Calculated properties

Si, complex formed by In on a lattice site and Sn on a lattice site, charge 0, spin 1/2, about C3v symmetry, nucleus: Si with 3 Si at 2.33 to 2.35 Å and 1 In at 2.51 Å, 4.14 Å from the atom with the most spin, mean of 3 alike by DD-PBE0 on HSE06 geometries (remark: the isotropic part lacks core polarization) → isotropic ²⁹Si hyperfine parameter A$_{iso}$ -0.13 MHz, anisotropic ²⁹Si hyperfine constant b (A∥ = a + 2b) -3.69 MHz